formula, symmetry, system, functional, result
Al1 H1 Mn1 Ni6, "F4̄3m, cubic", transition: Curie, "PBE linear response, mean field", mean-field Curie temperature by linear response 542 K
cubic perovskite strontium cobaltite, "Pm3̄m, cubic", transition: Curie, "PBE linear response, mean field", mean-field Curie temperature by linear response 1026 K
Li3Ni4Al3O10, Pm, transition: Curie, r²SCAN+U linear response, mean-field Curie temperature by linear response 419 K
Co1 Cs1 Fe1 O4, "I4̄, tetragonal", transition: Curie, "r²SCAN linear response, mean field", mean-field Curie temperature by linear response 2416 K
F4 Mn1 Rb1, "C2/c, monoclinic", transition: Curie, "PBE+U linear response, mean field", mean-field Curie temperature by linear response 99 K
inverse spinel NFO, "Imma, orthorhombic", transition: Curie, "r²SCAN linear response, mean field", mean-field Curie temperature by linear response 1096 K
CoFe2O4, Imma, transition: Curie, "r²SCAN linear response, mean field", mean-field Curie temperature by linear response 1099 K
Cu1 Mn1 Se2, "Pna2₁, orthorhombic", transition: Curie, "r²SCAN linear response, mean field", mean-field Curie temperature by linear response 521 K
Cs3Co2O5, P1, transition: Curie, r²SCAN linear response, mean-field Curie temperature by linear response 851 K; Curie-Weiss temperature by linear response -814 K; magnon bandwidth by linear response 124 meV; spin-wave stiffness by linear response 651 meV Å²
Co2 Si1 Ti1, "Fm3̄m, cubic", transition: Curie, "PBE linear response, mean field", mean-field Curie temperature by linear response 696 K
Ga3 Li3 Ni2 O8, "R3̄m, rhombohedral", transition: Curie, "r²SCAN linear response, mean field", mean-field Curie temperature by linear response 608 K